DFT results

At the r2SCAN+D3(BJ) level, a neutral native O interstitial (O_i) in SrCuTeO6 (P312) (27-atom supercell, referenced to the pure elements) shows an E_f of 0.8 eV. At the PET-MAD-S 1.6 (machine-learned potential) level, a Hg dopant on an Au site (Hg_Au) (site 2 of 3) in Au5Cu6Zn (Immm) (substituted fraction x = 1/15) shows a substitution energy E_sub of 0.6 eV. According to HISS, a vanadium dopant on a Mo site in SrMoO4 (P21/c) (substituted fraction x = 1/4) (remark: doubtful) has a calculated largest energy gap near the Fermi level of 3.706 eV. At the AM05+U level, MnGa2SbO8 (Cmmm) shows a DOS within ~0.4 eV of EF of 0.392 states/eV per atom, a DOS spin polarization near EF of 51.66 % and a maximum local spin moment of 2.954 μ_B.